Crystal	System	Theory	Result
hydrogen-terminated Si0.5Ge0.5 (100) in the 2×1 reconstruction with singly capped dimer atoms	recoil ejection of GeH from the surface, kick along the outward normal to the group GeH as a whole, which has 1 Ge-Ge and 2 Ge-Si bonds to the surface and whose Ge lies 1.46 Å below the highest atom, 1.22 nm² cell at 0 K, one trajectory after a recoil of 9.53 eV	r2SCAN molecular dynamics	magnetization integrated over the atomic spheres of the GeH at 10.32 fs 0.00 Bohr magnetons; magnetization integrated over the atomic spheres of the GeH at 21.69 fs 0.00 Bohr magnetons; magnetization integrated over the atomic spheres of the GeH at 35.46 fs 0.00 Bohr magnetons; magnetization integrated over the atomic spheres of the GeH at 50.18 fs 0.00 Bohr magnetons; magnetization integrated over the atomic spheres of the GeH at 68.05 fs 0.00 Bohr magnetons; magnetization integrated over the atomic spheres of the GeH at 88.24 fs 0.00 Bohr magnetons
Ge(111), with one H on each top Ge atom	recoil ejection of GeH from the surface, kick along the outward normal to the group GeH as a whole, which has 3 Ge-Ge bonds to the surface and whose Ge lies 1.55 Å below the highest atom, 1.25 nm² cell at 0 K, one trajectory after a recoil of 7.214 eV	r2SCAN molecular dynamics	magnetization integrated over the atomic spheres of the GeH at 167.96 fs 0.35 Bohr magnetons